Simulation summary

orthorhombic CePdSn (Pnma) by r2SCAN -> shear modulus 33 GPa, Young's modulus 86.2 GPa
orthorhombic Al₄As₄SeZn (Pmn2₁) by r2SCAN -> net moment 0.00 μB/atom
LiMgAlH6 (P321), (11-21) surface by r2SCAN (remark: may be polar) -> surface energy 0.73 J/m2
NiV2O6 (P-1) by r²SCAN+U+rVV10 -> density 4.42 g/cm³, energy above competing phases -9 meV/atom
α-alumina (R3̄c), (011̄5) surface plane by r2SCAN -> surface energy 2.26 J/m2; vs observed: Al2O3 (R-3c): mean surface energy = 1 J/m² (from equilibrium with liquid nickel, sessile drop)
NaCaAsO4 (Pnma) by r2SCAN -> bulk modulus 69 GPa
BaV3O8 (P21/m) by r²SCAN+DMFT on the frontier bands at 600 K, paramagnetic -> gap of the paramagnet by DMFT on the frontier bands 2.09 eV, lasting local moment by DMFT on the frontier bands 1 μB
La5Ge6 (Cmmm), (010) surface by r2SCAN -> surface energy 0.70 J/m2
tetragonal B₂CoFe₄Si (I4/mcm) by PBEsol+DMFT at 600 K with a fixed double counting -> magnetic ions' share of the states at the poorer edge of the gap by DMFT, taken as 0 if there is no gap or a wide band sets it 0.00 %, mean lasting moment of the Fe atoms by DMFT 0.97 μB
rhombohedral Cu₃Mg₂Rh (R3̄m) by r2SCAN -> tensile strain at the peak stress 28 %, ideal tensile strength along c 18.9 GPa
CrB-type nickel monoboride, (111) surface plane, non-spin-polarized by r2SCAN -> surface energy 1.69 J/m2
tetragonal AgAs₂In₃S₂ (P4̄m2) by r²SCAN+rVV10 -> bulk modulus 61 GPa
cubic MgMo₂O₄ (Fd3̄m) by r²SCANh -> calculated band gap 2.49 eV
tetragonal strontium carbide by HSE06 -> calculated band gap 2.95 eV
orthorhombic tungsten pentoxide (Cmmm) by r2SCAN -> net moment 0.00 μB/atom
SnVO4 (Cmmm), (021) surface by r2SCAN -> work function 4.80 eV
orthorhombic AgInSeTe (I2₁2₁2₁) by derived from the RPA on the volume (on r²SCAN's orbitals) -> density by the RPA 5.85 g/cm³
monoclinic AsK₂S₃ (C2/m) by r2SCAN -> density 2.23 g/cm³, energy above competing phases 23 meV/atom, cohesive energy 3.18 eV/atom
orthorhombic CoGeHf (Pnma), (210) surface plane by r2SCAN -> work function 4.36 eV
monoclinic CaN₁₀Si₇ (Pc) by r2SCAN -> volume 11.8 Å³/atom
tetragonal PdSn₃Sr (I4mm) by r2SCAN -> net moment 0.00 μB/atom
CrNb3O6 (P1) by r²SCAN+U -> density 6.40 g/cm³, energy above competing phases 148 meV/atom
Mg2PN3 (Cmc21) by r2SCAN -> bulk modulus 162 GPa
trigonal MnS₆Ti₂ (P3̄m1) by HSE06 -> density 2.89 g/cm³, energy above competing phases 79 meV/atom